[DFT (PBEsol)] rhombohedral Mg2CdHg3O6 in R3, #146, ε_biax = +2% in the (0001) plane, all other strains zero: energy relative to the unstrained cell = 6.726 meV/atom, mean in-plane stress, positive in tension = 3.442 GPa
[DFT (PBE)] cubic zinc telluride (ZnTe) in F-43m, #216, (001) in-plane biaxial strain of +0.5%: energy relative to the unstrained cell = 0.225 meV/atom, mean in-plane stress, positive in tension = 0.305 GPa
[DFT (PBEsol)] rock-salt TaC in Fm-3m, +3% uniaxial strain along [001] (remark: doubtful): energy relative to the unstrained cell = 22.23 meV/atom
[PET-OMat-S (machine-learned potential)] monoclinic FeCoB in Cm, #8, uniaxial strain ∥ [010]: +1.6%, transverse dimensions constant: energy relative to the unstrained cell = 2.442 meV/atom, uniaxial stress, positive in tension = 5.400 GPa
[GFN1-xTB (tight binding)] trigonal ordered Sn0.875Si0.125 in P3m1, #156, (0001) in-plane biaxial strain of +1.5%: energy relative to the unstrained cell = 5.351 meV/atom, mean in-plane stress, positive in tension = 1.732 GPa
[PET-OMAD-S (machine-learned potential)] BaReO3 in P63mc, -2% biaxial strain in the (0001) plane: energy relative to the unstrained cell = 5.070 meV/atom, mean in-plane stress, positive in tension = -2.964 GPa
[PET-OMat-S (machine-learned potential)] tetragonal Fe9CoPd2 in P4/mmm, #123, ε_biax = +1.5% in the (001) plane, all other strains zero: energy relative to the unstrained cell = 5.563 meV/atom, mean in-plane stress, positive in tension = 4.622 GPa
[MACE-MPA-0 (machine-learned potential)] tetragonal strontium molybdate(VI), under +4.5% shear between [001] and [110]: energy relative to the unstrained cell = 2.876 meV/atom, shear stress = 1.327 GPa
[PET-MAD-S 1.6 (machine-learned potential)] tetragonal Sr2HfTiO6 in P4/mmm, #123, (001) in-plane biaxial strain of -2.4%: energy relative to the unstrained cell = 20.00 meV/atom, mean in-plane stress, positive in tension = -10.81 GPa
[DFT-LDA] hexagonal W3AlC2 in P6_3/mmc, #194, (0001) in-plane biaxial strain of +2.25% (remark: doubtful): energy relative to the unstrained cell = 16.04 meV/atom
[DFT (PBEsol)] bromargyrite (silver monobromide), (111) in-plane biaxial strain of +0.5%: energy relative to the unstrained cell = 0.125 meV/atom, mean in-plane stress, positive in tension = 0.176 GPa
[DFT (PBEsol)] LuAgSe2 in P212121, +1.2% uniaxial strain along [100]: energy relative to the unstrained cell = 0.467 meV/atom, uniaxial stress, positive in tension = 0.586 GPa
[rev-vdW-DF2] monoclinic Bi2SbGaTe6 in Cm, #8, (100) in-plane biaxial strain of +0.75%: energy relative to the unstrained cell = 0.586 meV/atom, mean in-plane stress, positive in tension = 0.403 GPa
[MACE-MPA-0 (machine-learned potential)] monoclinic CuIn2Al3O8 in Cm, #8, (001) in-plane biaxial strain of +1.6%: energy relative to the unstrained cell = 4.092 meV/atom, mean in-plane stress, positive in tension = 3.600 GPa
[PET-MAD-S 1.6 (machine-learned potential)] tetragonal Ba2ZrTiO6 in P4/mmm, #123, ε_biax = +3% in the (100) plane, all other strains zero: energy relative to the unstrained cell = 28.16 meV/atom, mean in-plane stress, positive in tension = 10.20 GPa
[PET-MAD-S 1.6 (machine-learned potential)] AlB2-type ZrB2 in P6/mmm, -2.4% biaxial strain in the (0001) plane: energy relative to the unstrained cell = 14.08 meV/atom, mean in-plane stress, positive in tension = -9.737 GPa
[PET-MAD-S 1.6 (machine-learned potential)] trigonal ordered Mg0.5Zn0.5O in P3m1, #156, (0001) in-plane biaxial strain of -2%: energy relative to the unstrained cell = 6.482 meV/atom, mean in-plane stress, positive in tension = -4.527 GPa
[DFT (PBEsol)] Si2GeO6 in C2, +2.4% biaxial strain in the (001) plane, other dimensions held: energy relative to the unstrained cell = 3.149 meV/atom, mean in-plane stress, positive in tension = 1.821 GPa
[MACE-MPA-0 (machine-learned potential)] rhombohedral GdGa2AlO6 in R3, #146, uniaxial strain ε = +1.5% along [0001]: energy relative to the unstrained cell = 1.508 meV/atom, uniaxial stress, positive in tension = 3.037 GPa
[DFT (PBEsol)] monoclinic SnGe2O6 in C2/c, #15, (001) in-plane biaxial strain of +0.5%: energy relative to the unstrained cell = 0.361 meV/atom, mean in-plane stress, positive in tension = 0.783 GPa
[PET-OMat-S (machine-learned potential)] CsTiICl2 in P4/mmm, -1.5% uniaxial strain along [100]: energy relative to the unstrained cell = 0.475 meV/atom, uniaxial stress, positive in tension = -0.362 GPa
[PET-OMat-S (machine-learned potential)] alpha-Sr2VO4 in I4/mmm, #139, (110) in-plane biaxial strain of -0.75%: energy relative to the unstrained cell = 1.247 meV/atom, mean in-plane stress, positive in tension = -1.926 GPa
[DFT (PBEsol)] tetragonal ordered Sc0.8In0.2N in I4/mmm, #139, uniaxial strain ∥ [110]: +3%, transverse dimensions constant (remark: doubtful): energy relative to the unstrained cell = 10.77 meV/atom
[DFT-LDA] SrBaHf2O6 in P4/mmm, -0.5% uniaxial strain along [110]: energy relative to the unstrained cell = 0.313 meV/atom, uniaxial stress, positive in tension = -1.298 GPa